anisotropic Eliashberg theory in r²SCAN run on V5P2N (Pbam) finished: anisotropic Eliashberg T_c (r2SCAN, with any spin-orbit correction) = 2.1 K
anisotropic Eliashberg theory in r²SCAN run on La3ZrO (Pm-3m) finished: anisotropic Eliashberg T_c (r2SCAN, with any spin-orbit correction) = 2.9 K
anisotropic Eliashberg theory in r²SCAN run on Y5AsS4 (I4/m) finished: anisotropic Eliashberg T_c (r2SCAN, with any spin-orbit correction) = 1.7 K
anisotropic Eliashberg theory in r²SCAN run on In3S2 (R-3m), spin-orbit: if heavy finished: anisotropic Eliashberg T_c (r2SCAN, with any spin-orbit correction) = 1.0 K